Simulation summary

monoclinic ordered MnBr₁.₅Cl₀.₅ [C2/m, monoclinic] by r²SCAN+U+rVV10 -> hole mass (along b) 0.66 m_e, hole mass (along c) 11 m_e
RbAlP2Se7 [C2] by r²SCAN+rVV10 -> hole mass (at 8° from [101]) 0.70 m_e, hole mass (along b) 1.2 m_e, hole mass (at 24° from c) 3.2 m_e
trigonal ULu₂Ba₃O₉ [P3̄m1, trigonal] by DFT (r2SCAN) -> hole mass (in the ab plane) 1.7 m_e, hole mass (along c) 2.2 m_e
tetragonal EuFrSb [P4/nmm, tetragonal] by r²SCAN+rVV10 -> hole mass (in the ab plane) 26 m_e
rhombohedral KHf₂As₃O₁₂ [R3̄c, rhombohedral] by DFT (r2SCAN) -> hole mass (in the ab plane) 1.9 m_e, hole mass (along c) 6.7 m_e
monoclinic Tl₂KF₈ [C2/m, monoclinic] by DFT (r2SCAN) -> hole mass (at 2° from a) 1.7 m_e, hole mass (at 2° from the normal to the ab plane) 3.7 m_e, hole mass (along b) 41 m_e
monoclinic HgSeHBr [Cm, monoclinic] by r²SCAN+rVV10 -> hole mass (along b) 0.37 m_e, hole mass (at 10° from [101]) 1.0 m_e, hole mass (at 6° from [10−1]) 19 m_e
LaSb5O12 [R-3m] by DFT (r2SCAN) -> hole mass (in the ab plane) 1.7 m_e, hole mass (along c) 6.6 m_e
triclinic W₂FeYO₈ [P1̄, triclinic] by r²SCAN+U -> hole mass (normal to the ac plane) 4.2 m_e, hole mass (at 19° from the normal to the bc plane) 15 m_e, hole mass (at 18° from c) 33 m_e
orthorhombic UO₂Cl₂ [Pnma, orthorhombic] by DFT (r2SCAN) -> hole mass (along b) 0.52 m_e, hole mass (along c) 3.8 m_e, hole mass (along a) 6.7 m_e
ScPSe3S [P-1] by r²SCAN+rVV10 -> hole mass (at 5° from the normal to the ac plane) 0.73 m_e, hole mass (at 7° from c) 1.6 m_e, hole mass (at 7° from the normal to the bc plane) 3.2 m_e
rhombohedral Hg₂LiCsBr₆ [R3̄, rhombohedral] by r²SCAN+rVV10 -> hole mass (in the ab plane) 2.0 m_e
orthorhombic GaCs₂Sb₂ [Pnma, orthorhombic] by r²SCAN+rVV10 -> hole mass (along c) 0.64 m_e, hole mass (along b) 2.4 m_e, hole mass (along a) 3.5 m_e
K3Bi3TiS8 [R-3m] by r²SCAN+rVV10 -> hole mass (in the ab plane) 0.54 m_e, hole mass (along c) 14 m_e
C11H20Cl2GeN2 [Cc] by r²SCAN+rVV10 -> hole mass (at 3° from [101]) 16 m_e, hole mass (at 15° from [10−1]) 40 m_e
orthorhombic CuCa₂Li₇N₄ [Imm2, orthorhombic] by DFT (r2SCAN) -> hole mass (along a) 0.58 m_e, hole mass (along b) 4.5 m_e